DFT results

Q: What does r²SCAN+rVV10 give for the (101) face of lithium copper telluride (Li3CuTe2) (P-4m2, No. 115)?
A: The specific surface energy is 0.33 J/m2.

Q: What does DFT-r2SCAN give for the (11-1) face of rubidium cobalt oxide (Rb6Co2O7) (P2_1/c, No. 14)?
A: The specific surface energy is 0.37 J/m2.

Task: estimate the r²SCAN+rVV10 result for YIF8 (P2_1, No. 4).
Answer: density ρ 4.01 g/cm3, formation energy with respect to competing phases 75 meV atom⁻¹ and cohesive energy 4.07 eV/atom

Q: What does G₀W₀@HSE06 give for cesium cadmium vanadium sulfide (Cs3Cd2VS6) (C2/c, No. 15) (start: HSE06)?
A: The minimum direct G0W0 band gap (HSE06 starting point) is 2.70 eV and the E_g^dir − E_g (HSE06+G0W0) is 0.00 eV.

Q: What does DFT-r2SCAN give for K8Os3TaNb4O24 (P4/mmm, No. 123)?
A: The density ρ is 6.10 g/cm3, the formation energy with respect to competing phases is 6 meV atom⁻¹ and the cohesive energy is 5.63 eV/atom.

Q: What does DFT-r2SCAN give for the (10-11) face of Ta3CN (P3m1, No. 156)?
A: The specific surface energy is 2.32 J/m2.

Q: What does BEEF-vdW against the same mixture relaxed again give for MgAlGeN3 (P2_1, No. 4) (compare: mixture)?
A: The formation energy from competing phases (BEEF-vdW) is 5 meV atom⁻¹.

Task: estimate the r²SCAN+rVV10 result for indium gallium selenide (InGaSe3) (P6_1, No. 169).
Answer: V/N 26.5 Å³/atom